Computed values

Ga2PSb (space group P3m1) by MS2 => D(E) averaged from about 0.2 eV below to about 0.2 eV above E_F 0.033 states/eV per atom
ThAl (space group Cmcm), +1.2% uniaxial strain along [100] by AM05 => D(E) averaged from about 0.2 eV below to about 0.2 eV above E_F 0.998 states/eV per atom, average band velocity magnitude at E_F 3.555 10⁵ m/s, total energy per atom referenced to zero strain 0.528 meV per atom, uniaxial stress (tension positive) 0.683 GPa
Sn2PbSi (space group P-4m2), on the lattice of Sn2GeSi by PBEsol (remark: doubtful) => D(E) averaged from about 0.2 eV below to about 0.2 eV above E_F 0.075 states/eV per atom
Hf3VSe8, freestanding sheet, +1.6% biaxial strain in its plane by PBE (remark: doubtful: the average over energy may be far from the value at the Fermi level itself, and can even change the other way) => D(E) averaged from about 0.2 eV below to about 0.2 eV above E_F 0.515 states/eV per atom
HfZrNb2N4 (space group P2/m), on the lattice of HfTiNb2N4 by PBE => D(E) averaged from about 0.2 eV below to about 0.2 eV above E_F 0.332 states/eV per atom
Bi4P (space group I4/mmm) by r2SCAN (remark: doubtful: the k-mesh, or the interpolation on it, may be too coarse) => D(E) averaged from about 0.2 eV below to about 0.2 eV above E_F 0.560 states/eV per atom
rock-salt ZrN (space group Fm-3m) by r2SCAN+rVV10 => D(E) averaged from about 0.2 eV below to about 0.2 eV above E_F 0.330 states/eV per atom
Ag2I3 (space group R-3c), at 1.5 GPa by RPBE+D3 => D(E) averaged from about 0.2 eV below to about 0.2 eV above E_F 1.024 states/eV per atom
cubic perovskite CaMoO3 by PBE => D(E) averaged from about 0.2 eV below to about 0.2 eV above E_F 0.370 states/eV per atom, Hill shear modulus 63.64 GPa, Hill-averaged Young's modulus 171.4 GPa, elastic constant C11 350.8 GPa, elastic constant C12 104.5 GPa, elastic constant C44 39.54 GPa
TaWCN (space group Pmm2), +2% biaxial strain in the (001) plane, other dimensions held by PBEsol => D(E) averaged from about 0.2 eV below to about 0.2 eV above E_F 0.075 states/eV per atom, total energy per atom referenced to zero strain 24.20 meV per atom, average in-plane stress (tensile positive) 17.84 GPa
CuPt-type Ga2SbAs by BLYP (remark: doubtful) => D(E) averaged from about 0.2 eV below to about 0.2 eV above E_F 0.048 states/eV per atom
VSi4C4Sn (space group Imm2) by PBE => D(E) averaged from about 0.2 eV below to about 0.2 eV above E_F 0.411 states/eV per atom, spin polarization near the Fermi level 26.51 %, largest local spin magnetic moment μ_spin 1.655 μ_B